DFT results

| formula | symmetry | case | method | remark | result |
|---|---|---|---|---|---|
| SiH$_{4}$* → SiH$_{3}$* + H* on Mo(110) already carrying 7.1 × 10¹⁴ F adatoms/cm² | - | 1.12 nm² cell | r2SCAN+rVV10//rev-vdW-DF2 | the same calculation in rev-vdW-DF2 missed its lab check on clean surfaces' barriers; the layer rearranges into a higher form than its reference, and a lower one may exist; an adsorbed state may be short-lived; it may split as it lands | activation barrier relative to the adsorbed reactant 0.02 eV |
| amorphous HfO2 with 6.7 OH per nm² | - | reaction O-H* + HfCp2Me2 → O-Hf(C5H5)Me2* + CpH (HfCp2Me2 = bis(cyclopentadienyl)dimethylhafnium) at a full inhibitor layer of trimethoxy(propyl)silane (bound by Si(nPr)(OMe)3 + H* → SiC5H13O2* + CH4O; 2.5 per nm²), less one molecule per cell,, 1.19 nm² cell, gas at 10 Pa | transition-state theory on HSE06-D3(BJ)//r2SCAN+rVV10 | not checked against measurements; from a constrained structure, not a true saddle; one patch of a glass that a learned potential made; with estimated vibrations | log10 of the first-order rate constant for reaction of the adsorbed species, in s⁻¹, at 250 °C -17.6 |
| reaction of HF with Ge(SiH$_{3}$)$_{3}$(SiH$_{2}$OH) in water to give SiH$_{2}$F(OH) and GeH(SiH$_{3}$)$_{3}$ | - | undissociated molecules at 1 mol/L in pure water, no explicit solvent | ωB97M-V/C-PCM//B3LYP-D4 | checked against only a few measurements | ΔG$_{rxn}$ at 25 °C -125.2 kJ/mol |
| amorphous phase of In-Ga-Zn-O with 2:1:1 cation stoichiometry | - | O atom (bonded to 2 In, 1 Ga and 1 Zn; 3.82 Å from the defect) at an O vacancy holding two H (charge 0; as two H on metals; the missing O was bonded to 4 In; nearest metals In at 1.9 Å, In at 2.4 Å, In at 2.6 Å, In at 3.5 Å and In at 3.6 Å) | r2SCAN meta-GGA | such values missed their lab check; a learned potential made the glass; includes a lasting rearrangement of the glass | C_Q(¹⁷O) 2.86 MHz; asymmetry parameter η of the electric field gradient tensor 0.50 |
| amorphous TiO2 | - | reaction Ti-O + H2 → Ti-H + H-O of one molecule with one Ti-O bond, at one 1.87 Å bond picked for a low transition state, with the attacked Ti bonded to 5 O, and the leaving O to 3 Ti at angles of 101° and 124° to the bond | r2SCAN+rVV10 | this method missed its lab check on reaction energies; a learned potential made the glass; other bonds change too; the search is unsure in glasses with a metal; reducing the cations instead may be far more favourable; the attacked bond doesn't fully break | net reaction energy E$_{rxn}$ (reference: molecule in vacuum and empty glass matrix, negative values favorable) 0.76 eV |
| gaseous ScCp3 | - | 10 Pa in 100 Pa of N2 | unimolecular rate theory on CCSD(T)//PBE0-D3(BJ) | the same calculation in ωB97M-V missed its lab check on main-group rates | decadic logarithm of the maximum total rate coefficient for single-step unimolecular decomposition in s⁻¹ at 100 °C -22.1; decadic logarithm of the maximum total rate coefficient for single-step unimolecular decomposition in s⁻¹ at 200 °C -12.9; decadic logarithm of the maximum total rate coefficient for single-step unimolecular decomposition in s⁻¹ at 300 °C -6.9; decadic logarithm of the maximum total rate coefficient for single-step unimolecular decomposition in s⁻¹ at 400 °C -2.7; temperature at which the upper bound on the total single-step unimolecular decomposition rate constant reaches 0.01 s⁻¹ 420 °C |
| gaseous ZrCl3(NH2) | - | name: amidotrichlorozirconium | CCSD(T)//ωB97X-D3(BJ) | not checked against measurements | vertical ionisation energy (VIE) 10.51 eV; adiabatic ionization energy 9.79 eV; electron affinity (vertical) 0.47 eV; adiabatic electron affinity (EA_a) 1.01 eV; VDE (anion) 1.57 eV |
| TiNi2Cu | Pmmn | averaged over orientations, single crystal with fully diffuse surfaces, with the a axis shorter than b | r2SCAN + a Boltzmann size-effect model | not checked against measurements; its bulk resistivity comes from a calculation that missed its lab check | resistivity at 295 K for a film thickness of 5 nm 31.1 μΩ·cm; resistivity at 295 K for a film thickness of 10 nm 24.1 μΩ·cm; resistivity at 295 K for a film thickness of 20 nm 20.4 μΩ·cm; resistivity at 295 K for a film thickness of 50 nm 18.2 μΩ·cm |
| beta-silicon nitride | - | vanadium incorporated on the silicon sublattice, net spin 2 μB at charge -1 and 3 μB at charge -2 | HSE06 hybrid DFT | - | configuration coordinate displacement ΔQ for the -1/-2 transition 1.07 amu^½ Å; maximum ionic displacement between the -1 and -2 charge states 0.11 angstrom |
| polar orthorhombic (Pca21) ZrO2 with Ti on 6.25% of the cation sites | - | (111) film at -3% biaxial strain, one quasi-random Zr30Ti2O64 cell, uniform polarization reversal with oxygen crossing the cation planes, through Pbcm | DFT (PBEsol) | the same calculation in r2SCAN+rVV10 missed its lab check; real films switch at far lower fields | intrinsic coercive field from the maximum slope of the switching path, forward 12.1 MV/cm; homogeneous-switching coercive field from the path's steepest slope, backward 11.3 MV/cm |
| α-cristobalite SiO2(101) with 4.9 Si-H per nm² | - | etch step (*O)3SiH + HF(g) → (*O)2SiHF + *OH (HF breaking the Si-O back bond), 1.63 nm² cell | transition-state theory on rev-vdW-DF2//r2SCAN+rVV10 | r2SCAN+rVV10 missed its lab check on barriers | log10(r/s⁻¹) for barrier crossing per vacant site from the gas at 1 Torr and 25 °C -10.5; log10(r/s⁻¹) for barrier crossing per vacant site from the gas at 1 Torr and 250 °C -4.9; log10(r/s⁻¹) for barrier crossing per vacant site from the gas at 1 Torr and 600 °C -1.9; log10 of the forward rate constant (s⁻¹) at 25 °C, starting from the adsorbed reactant -5.4; log10 of the forward rate constant (s⁻¹) at 250 °C, starting from the adsorbed reactant 2.0; log10 of the forward rate constant (s⁻¹) at 600 °C, starting from the adsorbed reactant 5.8 |
| reaction Ti(cyclo[CCHCHCHCH])(N(CH3)2)3* → Ti(N(CH3)2)3* + cyclo[CCHCHCHCH]* on N/Ti-terminated TiN(100) | - | - | harmonic transition-state theory on r2SCAN+rVV10//rev-vdW-DF2 | the same calculation in rev-vdW-DF2 missed its lab check on barriers; no saddle, and the path may rise further | log10 of the forward rate constant in s⁻¹ at 200 °C 4.2; log10 of the forward rate constant in s⁻¹ at 300 °C 5.7; log10 of the forward rate constant in s⁻¹ at 400 °C 6.7; log10 k$_{b}$ (s⁻¹ per site, unit coverages) at 300 °C 12.8 |
| the gas-phase ion-pair formation e⁻ + Rh(EtCp)(cod) → Rh(cod)⁺ + EtCp⁻ + e⁻ | - | cod: 1,5-cyclooctadiene | B2GP-PLYP-D3(BJ)//ωB97X-D3(BJ) | not checked against measurements | thermochemical threshold at 0 K 8.57 eV |
| elementary step TaCl$_{4}$* + * → TaCl$_{3}$* + Cl* on TaSi$_{2}$(10$\bar{1}$2) with Si termination | - | - | RPBE//rev-vdW-DF2 | this method puts whole depositions too far uphill; the surface itself rearranges | ΔE$_{rxn}$ (species adsorbed separately) -0.76 eV |
| solid C15H30N3O6Sb (SMILES CCN(CC)C(=O)[O][Sb]([O]C(=O)N(CC)CC)[O]C(=O)N(CC)CC) | - | molecular crystal, space group R-3, 2 formula units per primitive cell | PBE0-D4//rev-vdW-DF2 | the same calculation in rev-vdW-DF2 missed its lab check on differences between like compounds | energy of sublimation in the static-lattice approximation 161.7 kJ/mol; latent heat of sublimation at 298 K, estimated by subtracting 2RT from the static energy 156.7 kJ/mol; D4 term of the sublimation energy excluding zero-point and thermal effects 158.9 kJ/mol |
| Ti(N(CH3)2) adsorbed on Al-terminated γ-TiAl(110) | - | - | optB88-vdW//rev-vdW-DF2 | the same calculation in rev-vdW-DF2 missed its lab check | reaction energy to form it from solid titanium and gaseous CH$_{4}$, NH$_{3}$ and H$_{2}$ 0.82 eV |
| c-silicon | - | C$_{Si}$-As$_{Si}$ complex, charge -1, atom: C with 3 Si at 1.87 to 1.88 Å, part of the defect | PBEsol ΔSCF on r2SCAN geometries | such values missed their lab check; one k-point can split like atoms by about 0.3 eV | C 1s core-level shift with respect to C_Si in the 0 charge state -1.95 eV |
| I in place of one Si atom in the top plane of the Si-terminated IrSi(011) surface | - | axes b < a < c | rev-vdW-DF2 | this method missed its lab check on pure metals | reaction energy for substituting I for Si, consuming HI(g) and yielding ½ H$_{2}$(g) and Si(s) -0.01 eV |
| decomposition of adsorbed CH$_{2}$CCHC to adsorbed CH$_{2}$C and adsorbed CHC on the Ir(111) surface | - | - | optB88-vdW//rev-vdW-DF2 | not checked against measurements | ΔE$_{rxn}$ (species adsorbed separately) 0.32 eV |
| gaseous PtBr(CO)2⁻ | - | anion of: bromodicarbonylplatinum | ωB97M-V//ωB97X-D3(BJ) | - | ground state multiplicity M 1 |
| second transition state in the aqueous cleavage of the Si-Si bond of Si(SiH3)2(OH)-SiH3 (a cluster model of silicon) by OH⁻ | - | 3 further explicit waters, etchant at 1 mol/L, associative path; at this point: Si-Si breaks | B3LYP-D4/C-PCM | - | distance between the central Si and the leaving Si 3.716 angstrom; magnitude of the imaginary vibrational frequency 35 cm⁻¹ |
| m-phase ZrO$_{2}$(001) on an amorphous SiO$_{2}$ layer | - | mean line of the regular O atoms inside the amorphous SiO2 in a stack | HSE06 ΔSCF | one small model of the interface; includes this model's interface dipole | core-level O 1s binding energy (from the valence band maximum of monoclinic ZrO2, calibrated to one measured line) 529.24 eV |
| the reaction CH2C(C)CH2* → CH2C(C)CH* + H* on Ru(10-15) | - | - | rev-vdW-DF2 | not checked against measurements | ΔE$_{rxn}$ (species adsorbed separately) 0.58 eV |
| ScCp2 adsorbed on Al/Sc-terminated Al3Sc(111) | - | - | r2SCAN+rVV10//rev-vdW-DF2 | the same calculation in rev-vdW-DF2 missed its lab check | E$_{f}$ [reference phases: Sc(s), CH$_{4}$(g), H$_{2}$(g)] 9.23 eV |
| 4H-silicon carbide | - | In$_{C}$, 4H polytype, hexagonal (h) C site, charge -1, no free-carrier scattering, 1e20 defects/cm³ | r2SCAN + T-matrix and Boltzmann transport | this method missed its lab check on dopants that give free carriers | ⟨τ$_{ph}$-def⁻¹⟩ at 2 THz (mass difference only) 1.2 ns⁻¹; ⟨τ$_{ph}$-def⁻¹⟩ at 3 THz (mass difference only) 9.6 ns⁻¹; ⟨τ$_{ph}$-def⁻¹⟩ at 4 THz (mass difference only) 67 ns⁻¹; ⟨τ$_{ph}$-def⁻¹⟩ at 6 THz (mass difference only) 330 ns⁻¹; ⟨τ$_{ph}$-def⁻¹⟩ at 8 THz (mass difference only) 81 ns⁻¹; ⟨τ$_{ph}$-def⁻¹⟩ at 12 THz (mass difference only) 75 ns⁻¹ |
| two-atom system of uncharged Ar and Sb in free space | - | lowest electronic state found, positive if the Sb end is positive | scalar-relativistic r2SCAN | - | dipole moment with the atoms 3.25 Å apart -0.53 D; dipole moment with the atoms 3.5 Å apart -0.32 D; dipole moment with the atoms 3.75 Å apart -0.18 D |
| Lu-substituted wurtzite GaN (16.7% cation-site substitution) | - | (0001) film at -2% biaxial strain, one quasi-random Ga40Lu8N48 cell, uniform polarization reversal through the layered hexagonal structure | r2SCAN+rVV10 | - | V$_{TS}$ per cation 24.49 Å^3; c/a at the transition state 1.726; theoretical energy gap (at the transition state) 2.1 eV |
| amorphous phase of In-Ga-Zn-O with 1:3:6 cation stoichiometry | - | O atom (neighbours Ga at 1.83 Å (which has 4 O), Zn at 2.05 Å (4 O), Zn at 2.20 Å (4 O), In at 2.24 Å (5 O); 3.28 Å from the defect) at an O vacancy (charge +2; the missing O was bonded to 1 Ga and 3 Zn; nearest metals Zn at 2.1 Å, Zn at 2.4 Å, Ga at 2.5 Å, Ga at 2.9 Å and Zn at 3.2 Å), 1 eV broadening, energy scale calibrated to ZnO's measured peak | r2SCAN with half a core hole | not checked against measurements; a learned potential made the glass; the structure isn't a minimum in HSE06; includes a lasting rearrangement of the glass | O K-edge XAS peak cross-section (1st of 2 peaks) 0.87 Mb; peak absorption cross section at the oxygen K edge (2nd peak out of 2) 1.05 Mb |
| aqueous conversion of [Ta(HPO4)(OH)4(H2O)]⁻ (octahedral, singlet, ligand bound by 1 phosphoryl O, protonated at phosphoryl O) to [Ta(H2PO4)(OH)5]⁻ (octahedral, singlet, ligand bound by 1 phosphoryl O, protonated at phosphoryl O ×2) | - | balanced by liquid water; ligand, in any protonation state: phosphate | r2SCAN-D4/SMD//B3LYP-D4 with no outer waters | not checked against measurements | ΔG° at 25 °C 4.6 kJ/mol |
| adsorbed C$_{2}$H$_{6}$ on Hf/N-terminated HfN(100) | - | - | r2SCAN+rVV10//rev-vdW-DF2 | the same calculation in rev-vdW-DF2 missed its lab check; the program warned about an electronic state | adsorption energy, with more negative values meaning stronger binding -0.40 eV; formation energy relative to CH$_{4}$(g) and H$_{2}$(g) 0.40 eV |
| nickel disilicide | - | {100}-microfaceted close-packed step (A step) on the (111) surface, fluorite structure, unreconstructed, terrace ending in a whole Si-Ni-Si layer, one layer high, from the vicinal (335) surface with terraces 12.1 Å wide, third lowest-energy edge termination in PBEsol at midway chemical potentials, whose least coordinated atom is Ni with 4 neighbours, with 1 fewer Si atom per period than the crystal and its terraces would have | r2SCAN+rVV10 on rescaled PBEsol geometries | this method missed its lab check | formation energy per step period at the center of the chemical potential range bounded by the pure elements 1021 meV; formation energy per unit length of step edge (chemical potentials centered between the pure-element bounds) 268.6 meV/Å; step formation energy per period in the Ni-rich limit (μ_Ni of pure Ni) 750 meV; step formation energy per period in the Si-rich limit (μ_Si of pure Si) 1293 meV |
| the gas-phase dissociation TaH2F3⁻ → TaHF3 + H⁻ | - | - | ωB97M-V//ωB97X-D3(BJ) | not checked against measurements | dissociation energy at 0 K 3.39 eV |